r²SCAN+rVV10 run on GdP2Se6Tl (space group P2_1) finished: magnetization M = 0.70 μB per atom
r²SCAN+U run on LiNiO4Pt (space group Imma) finished: magnetization M = 0.00 μB per atom
r²SCAN run on hcp elemental iron (space group P6_3/mmc) finished: magnetization M = 2.77 μB per atom; vs measured: Fe (bcc α): saturation moment per atom = 2.2 μB
r²SCAN+U run on CuNiAlF6 (space group P-31c) finished: magnetization M = 0.00 μB per atom
r²SCAN run on PuPt2GeH (space group Cmcm) finished: magnetization M = 0.00 μB per atom
r²SCAN run on Ti2MnFe3 (space group P63/mmc) finished: magnetization M = 1.16 μB per atom
r²SCAN run on AlC2Cr4P (space group P-6m2) finished: magnetization M = 0.00 μB per atom
r²SCAN+rVV10 run on SSbY3 (space group Pnma) finished: magnetization M = 0.09 μB per atom
r²SCAN run on Pb2S6ScU (space group P2_1/c) finished: magnetization M = 0.00 μB per atom
r²SCAN run on La2Co2In2C (space group C2/m) finished: magnetization M = 0.00 μB per atom
r²SCAN run on NiSiSr2 (space group Amm2) finished: magnetization M = 0.00 μB per atom
r²SCAN+U+rVV10 run on FHMnO (space group R3m) finished: magnetization M = 0.00 μB per atom